Q: What does PBEsol give for polar orthorhombic (Pca21) ZrO₂ with Ba on 6.25% of the cation sites and compensating vacancies on 3.12% of the O sites (0% biaxial strain relative to the polar phase's (001) plane, lowest-energy orientation for this phase, one Zr₃₀Ba₂O₆₂ SQS cell) (remark: not checked against measurements)?
A: The short lattice constant of the pseudocubic cell is 5.049 angstrom, the middle pseudocubic lattice parameter is 5.131 angstrom and the longest pseudocubic lattice parameter is 5.299 angstrom.

Q: What does r2SCAN on r2SCAN+rVV10 geometries give for a freestanding ZnO thin film with (101̄0) orientation and 6 cation layers derived from the wurtzite structure (P63mc) (2×1 supercell, non-passivated, 1 In_Zn and 1 N_O in each 34 Å² cell, dopants placed in the outermost cation layer) (remark: not checked against measurements)?
A: The solution energy (taking up bixbyite In2O3 and NH3 and giving off wurtzite ZnO and H2O) is 1.644 eV per In and the change in E_vac(dopant side) − E_vac(far side) due to doping is -0.07 eV.

Q: What does r2SCAN+rVV10 give for Al-doped t-ZrO₂ (P42/nmc, 12.5% cation substitution, 3.12% of O sites vacant for charge compensation, dopants filling successive cation planes normal to the polar-phase c axis) (variable-cell relaxation to zero stress, Zr₂₈Al₄O₆₂ supercell)?
A: The average Bader charge of Al is 2.58 e, the average Bader charge of Zr is 2.69 e and the average Bader charge of O is -1.38 e.

Q: What does optB88-vdW//rev-vdW-DF2 give for the reaction 3 Hf(N(CH3)2)3Cp(g) + 4 (CH3)2NNH2(g) → Hf3N4(s) + 3 CpH(g) + 3 HN(CH3)2(g) + CH3NCH2(g) + 9/2 C2H4(g) + 9 HCN(g) + 15 H2(g) (remark: this method missed its lab check, putting depositions too far uphill)?
A: The electronic energy of reaction is 15.95 eV, the reaction free energy at 200 °C with each gas at 1 bar is -7.48 eV, the reaction free energy at 300 °C with each gas at 1 bar is -11.44 eV and the reaction free energy at 400 °C with each gas at 1 bar is -15.41 eV.

Q: What does ωB97X-D3(BJ) give for gaseous NbF5(OMe2) (name: (dimethyl ether)pentafluoroniobium)?
A: The shortest center-to-ligand Nb-F distance is 1.836 angstrom, the longest centre–ligand distance r_max(Nb–F) is 1.877 angstrom, the Nb–O separation is 2.254 angstrom, the smallest fluorine–niobium–fluorine angle is 88 degrees, the largest F–Nb–F bond angle is 163 degrees and the F-Nb-O bond angle (min.) is 81 degrees.

Q: What does PBEsol give for rutile TiO2 with 1 La for Ti and 1 P for Ti in 16 formula units (lowest arrangement found, stress-free, space group P1, the ideal rutile cell's axes a ≤ b) (remark: not checked against measurements; the rutile cell is partly reconstructed; the rutile cell can't hold a distortion that may lower it)?
A: The a is 4.635 angstrom, the lattice parameter b is 4.700 angstrom, the c-axis length is 2.998 angstrom, the V per formula unit is 32.64 Å^3 and the maximum absolute deviation of the lattice angles α, β, γ from 90° is 1.6 degrees.

Q: What does RPBE//r2SCAN+rVV10 give for the reaction O-H* + SiH2(NEt2)2 → O-SiH2(NEt2)* + HNEt2 (first ligand exchange) on hydroxylated wurtzite ZnO(101̄0) with 3.0 terminal OH, 3.0 bridging OH and 3.0 H₂O per nm² (periodic surface cell, 1.34 nm²) (remark: not checked against measurements)?
A: The binding energy before reaction (negative if bound) is 0.63 eV, the energy of reaction between isolated reactants and isolated products is 0.56 eV and the reaction energy for the lowest-energy site found, between separated reactants and separated products is -0.22 eV.

Q: What does r2SCAN give for an O atom (bonded to 2 In, 1 Ga and 1 Zn at 1.85 to 2.52 Å) in amorphous InGaZnO_x (In/Ga/Zn molar ratio 2/1/3) (defect-free, melt-quenched sample 3) (remark: such values missed their lab check; a learned potential made the glass)?
A: The ¹⁷O quadrupole coupling C_Q (eQV_zz/h) is -3.67 MHz and the EFG asymmetry parameter η is 0.33.

Task: estimate the DD-r2SCAN result for the complex formed by Nb replacing Hf and N in an interstitial position (Nb_Hf–Nᵢ) in baddeleyite-type hafnium(IV) oxide (lowest formation energy configuration for each q) (remark: not checked against measurements).
Answer: relaxation volume ΔV_rel of the 0 charge state 5.0 Å^3, dE_f/dε for biaxial strain in the (001) plane, tension positive, q = 0 90 meV/% and formation energy change per unit tensile strain under [100] uniaxial stress, defect charge 0 -27 meV/%

Task: estimate the r2SCAN+rVV10//rev-vdW-DF2 result for the reaction MoH(Cp)* → MoH* + (Cp)* on Mo/Si-terminated tetragonal MoSi2(110) (remark: the same calculation in rev-vdW-DF2 missed its lab check; the saddle has no imaginary mode on a rigid slab).
Answer: energy barrier for the surface reaction from the adsorbed initial state 3.06 eV

Task: estimate the PBEsol result for the band of the Si-N stretch of NH2 bonded to Si (mixed with the motion of the slab's own bonds; 7 modes per cell) at the reacting site before the step N-H* + HfCl4 → N-HfCl3* + HCl on NH₂-functionalized (101) face of α-cristobalite SiO₂ (4.9 groups/nm²) (supercell cross-section 1.6 nm²) (remark: not checked against measurements; one of several forms of this termination).
Answer: IR intensity per cell from the dynamic dipole normal to the surface 300 km/mol

Task: estimate the r2SCAN+rVV10 result for the reaction Si-O + H2S → Si-SH + H-O of one molecule with one Si-O bond in amorphous La₂Si₂O₇ network (at the TS for cleavage of one typical Si–O bond (length 1.66 Å, Si–O–Si angle 118°, Si center bound to 4 O, departing O to 2 Si)) (remark: a learned potential made the glass; other bonds change too; the highest of 2 saddles; a higher saddle may lie on the way).
Answer: atoms-in-molecules (AIM) charge on the Si undergoing attack 3.06 e, Bader charge of the leaving oxygen -1.50 e, q_Bader(S of the molecule) -0.64 e and partial charge (Bader) on the transferred H 0.66 e

Q: What does LDA give for ferroelectric orthorhombic HfO₂ (space group Pca21) with 1.56% of the anion sites occupied by N and 1.56% by H (Hf₃₂O₆₂NH simulation cell under stress-free conditions, homogeneous 180° switching with the roles of the ferroelectric and spacer layers reversed) (remark: the same calculation in r2SCAN+rVV10 missed its lab check; another path to the same state is lower; real films switch at far lower fields)?
A: The intrinsic coercive field for forward switching, from the steepest slope of the energy path is 22.5 MV/cm and the intrinsic switching field from the maximum slope of the energy path, backward is 19.7 MV/cm.

Task: estimate the r2SCAN result for the V_Ti–Cl complex in AlTiN₂ (space group I4₁/amd) (Cl next to 6 N, 3 Ti and 1 Al, one Al atom on a site of Ti after leaving its own, vacancy formation included, Cl reservoir Cl₂ gas, removed Ti relative to elemental Ti) (remark: not checked against measurements).
Answer: heat of solution without zero-point correction 8.02 eV and E_sol (with ZPE) 8.07 eV

Task: estimate the PBEsol ΔSCF on r2SCAN+rVV10 geometries result for a surface Ni atom (bonded to 5 Si, and to Al of the adsorbate; 0.2 Å below the adsorbate-free surface's top heavy atom) beside intact adsorbed AlMe2(OiPr) on clean NiSi(010) (Pnma setting, b the shortest axis) (θ = 0.44 nm⁻²) (remark: its lab check passed, but had no case like this; the thin slab distorts; the surface is metastable, as it has a lower form; at best metastable, as a reacted form is lower).
Answer: Ni 2p3/2 relative binding energy (substrate line set to zero) -0.27 eV

Q: What does r2SCAN+rVV10 give for one Re atom on free-standing monolayer 1T-HfSe2 with one Se vacancy in the upper face (at the transition state for passing through)?
A: The out-of-plane position relative to the sheet centre plane is -0.05 angstrom, the q_Bader(Re) is -0.51 e, the Hirshfeld-partitioned spin magnetization on Re is 0.40 Bohr magnetons, the total magnetization is 1 Bohr magnetons, the nearest-neighbor Re–Hf distance is 2.43 angstrom and the nearest-neighbor Re–Se distance is 2.54 angstrom.

Q: What does r2SCAN give for an O atom (bonded to 1 Ga and 2 Zn; 3.82 Å from the defect) at an O vacancy (charge +2; the missing O was bonded to 1 Ga and 3 Zn; nearest metals Zn at 2.3 Å, Zn at 2.4 Å, Zn at 2.7 Å, Ga at 3.0 Å and Ga at 3.5 Å) in amorphous Ga-Zn-O with Ga:Zn = 1:2 (remark: such values missed their lab check; a learned potential made the glass)?
A: The ¹⁷O quadrupole coupling C_Q (eQV_zz/h) is 5.47 MHz and the EFG asymmetry parameter η is 0.53.

Q: What does HSE06 on r2SCAN+rVV10 geometries give for substoichiometric polar Pca2_1 ZrO₂ with uncompensated oxygen vacancies occupying 1.56% of the O sublattice ((111)-oriented film under +2% in-plane biaxial strain, Zr₃₂O₆₃ cell, homogeneous switching through the tetragonal structure)?
A: The theoretical electronic band gap (at the transition state) is 2.4 eV.

Task: estimate the r2SCAN+rVV10 result for the band of the torsion of CH3 bonded to N (mixed with the skeletal bend at N bonded to two C and In; skeletal bend at In bonded to N and three P; one mode per cell) at the reacting site after the step SiMe3(NMe2) → SiMe3* + NMe2* on bare InP(110) (1.5 nm² cell) (remark: not checked against measurements; the product may have lower forms).
Answer: IR intensity per cell from the dynamic dipole normal to the surface 2.4 km/mol

Q: What does r2SCAN+rVV10 give for a shorted capacitor of polar (Pca21) ZrO2 (001) between W(110) electrodes (8 cation planes thick, bcc W strained to fit the film, abrupt single-domain model, polarization counted from cubic fluorite, with 1 O added for each outermost cation at its top interface, polarized away from the top interface) (remark: not checked against measurements)?
A: The mid-film out-of-plane polarization as a fraction of the bulk value is 99 %.

Q: What does LDA on r2SCAN+rVV10 geometries give for a free-standing (001) film of 6 cation layers cut from polar orthorhombic (Pca21) ZrO2 (polar axis c, 1×2 cell, with 2 × (OH⁻ added on the positive face and H⁺ added on the negative face), doped with 1 Zn for Zr and 1 O vacancy per 53 Å² cell, dopants in the outermost cation layer at the polarization's negative face) (remark: not checked against measurements; sensitive to the arrangement of H)?
A: The dopant-induced shift in the vacuum-level step ΔE_vac (P+ surface minus P− surface) is -0.89 eV.

Task: estimate the transition-state theory with Eckart tunneling on r2SCAN-D4//ωB97X-D3(BJ) result for the gas-phase ligand exchange InF3 + Si(CH3)3(N(CH3)2) → In(N(CH3)2)F2 + SiF(CH3)3 (remark: not checked against measurements; overstated, as the saddle lies below the reactants).
Answer: base-10 logarithm of the limiting high-pressure rate constant k_∞ in cm³ molecule⁻¹ s⁻¹ at 100 °C -9.6, base-10 logarithm of the limiting high-pressure rate constant k_∞ in cm³ molecule⁻¹ s⁻¹ at 200 °C -9.9, base-10 logarithm of the limiting high-pressure rate constant k_∞ in cm³ molecule⁻¹ s⁻¹ at 300 °C -10.7 and base-10 logarithm of the limiting high-pressure rate constant k_∞ in cm³ molecule⁻¹ s⁻¹ at 400 °C -11.5

Q: What does r2SCAN give for an O atom (bonded to 4 Zn; 3.54 Å from the defect) at an O vacancy holding one H (charge +1; as H on metal; the missing O was bonded to 4 Zn; nearest metals Zn at 1.9 Å, Zn at 1.9 Å, Zn at 2.1 Å, Zn at 2.6 Å and Zn at 3.2 Å) in amorphous In-Zn-O with In:Zn = 1:5 (remark: such values missed their lab check; a learned potential made the glass)?
A: The ¹⁷O quadrupole coupling C_Q (eQV_zz/h) is -3.31 MHz and the EFG asymmetry parameter η is 0.26.

Q: What does HSE06 give for La on Zr's site next to La on Zr's site in monoclinic ZrO2 (space group P21/c) (charge -1, spin 1/2, about C1 symmetry, nucleus: Zr with 7 O at 2.07 to 2.20 Å, 2.18 Å from the atom with the most spin) (remark: this charge is never the stable one)?
A: The spin density integrated over the atom's Voronoi cell is -0.016 electrons, the l = 0 projected spin population in the atom's PAW sphere is -0.003 electrons, the site-projected net spin of p character (PAW sphere) is -0.001 electrons and the d-projected spin magnetization within the atom's PAW sphere is -0.012 electrons.

Q: What does LAK on r2SCAN geometries give for an O atom (bonded to 1 In, 1 Ga and 2 Zn; to 1 In, 1 Ga and 1 Zn without the defect; 2.80 Å from the defect) at interstitial H (charge +1; as a hydroxyl; nearest metals Zn at 2.4 Å, Zn at 2.4 Å, Zn at 2.5 Å, In at 2.7 Å and Zn at 2.8 Å) in amorphous InGaZnO_x (In/Ga/Zn molar ratio 1/1/2) (remark: such values missed their lab check; a learned potential made the glass; includes a lasting rearrangement of the glass)?
A: The ¹⁷O quadrupole coupling C_Q (eQV_zz/h) is 1.99 MHz.

Q: What does PBEsol give for magnesium at the coincidence-lattice interface between Cu(111) and the N-terminated (0001̄) face of wurtzite-structure AlN (interfacial solute density of one atom per 0.72 nm², 13:9 surface cells in coincidence at 13.9°, AlN side strained by -2.2% and -2.2%) (remark: not checked against measurements; an idealized interface, with no sites tried inside the AlN; the cell's two interfaces act on each other across the thin layer)?
A: The solute binding energy at the most stable site relative to a substitutional site in bulk Cu, negative if bound is -1.88 eV.

Task: estimate the HSE06 on r2SCAN geometries result for a Zn atom (bonded to 3 O; to 4 O without the defect; 2.88 Å from the defect) at an O vacancy (charge +2; the missing O was bonded to 1 In and 3 Zn; nearest metals Zn at 2.2 Å, In at 2.3 Å, Zn at 2.3 Å, Zn at 2.9 Å and Zn at 3.7 Å) in amorphous InGaZnO_x (In/Ga/Zn molar ratio 5/1/6) (remark: such values missed their lab check; a learned potential made the glass; includes a lasting rearrangement of the glass).
Answer: ⁶⁷Zn NMR quadrupolar coupling parameter C_Q 56.1 MHz

Q: What does r2SCAN ΔSCF on HSE06 geometries give for a Hf atom (bonded to 7 O at 2.04 to 2.33 Å; 3.3 Å from the defect's centre; 0.2 Å into the amorphous HfO2 from the interface) at interstitial O (charge 0; 2.2 Å into the amorphous SiO2 from the interface) in a stack of HfO₂ on SiO₂ (both amorphous) (remark: atoms' shifts narrowly missed their lab check; one small model of the interface; the frozen core made Hf's shifts 21% too large in test molecules)?
A: The Hf 4f binding energy shift relative to the average inside the defect-free amorphous HfO₂ is 0.84 eV.

Task: estimate the PBEsol ΔSCF on HSE06 geometries result for an N atom (bonded to 2 Si at 1.67 to 1.73 Å and 1 Al at 1.85 Å; bonded to the added Al; 2.9 Å into the amorphous Si3N4 from the interface) at a Si dangling bond (backed by three N) with Al in place of the Si (charge -3; spin moment 1 μB; 2.1 Å into the amorphous Si3N4 from the interface) in a stack of SiO₂ with an underlying Si₃N₄ layer (remark: atoms' shifts narrowly missed their lab check; one small model of the interface).
Answer: N 1s core-level shift in the initial-state approximation, relative to the average for atoms inside the amorphous Si₃N₄ in the absence of the defect -2.67 eV and N 1s final-state shift, referenced to the mean peak position in the interior of the pristine amorphous Si₃N₄ 0.01 eV

Q: What does r2SCAN+rVV10 on rescaled rev-vdW-DF2 geometries give for inward hopping of Cl at the Si termination of IrSi(011) (axes b < a < c, 1.3 Cl atoms/nm², from its most stable site on the surface to that up to 2.15 Å deep) (remark: not checked against measurements; a whole plane shifted sideways, so it may depend on the slab's size; the saddle leads to a state with a displaced host atom)?
A: The overall barrier height excluding zero-point energy is 7.45 eV.

Task: estimate the PBEsol ΔSCF on HSE06 geometries result for an added N atom (bonded to 2 H at 1.01 to 1.02 Å and 1 Si at 1.73 Å; 0.7 Å into the amorphous HfO2 from the interface) at a Si dangling bond (backed by two Si and one O) with added NH2 (charge 0; 0.4 Å into the amorphous HfO2 from the interface) in a stack of HfO₂/Si(001) (remark: atoms' shifts narrowly missed their lab check; one small model of the interface).
Answer: N 1s peak position in binding energy (zero at the Si VBM, one-point experimental calibration) 398.07 eV

Q: What does transition-state theory on r2SCAN+rVV10 give for a single O adatom on uncoated InAs(110) (remark: this method missed its lab check on barriers; the saddle lies beneath the surface; may depend on the cell and k-mesh; the prefactor is assumed, and may be tenfold off)?
A: The hopping rate per path in the easiest direction at 25 °C is 2.3e-12 s⁻¹, the hopping rate per path in the easiest direction at 100 °C is 2e-07 s⁻¹, the hopping rate per path in the easiest direction at 250 °C is 0.082 s⁻¹ and the hopping rate per path in the easiest direction at 400 °C is 110 s⁻¹.